1. WMoRu2 (No. 123): DFT (LDA) mean atomic volume 14 Å³ per atom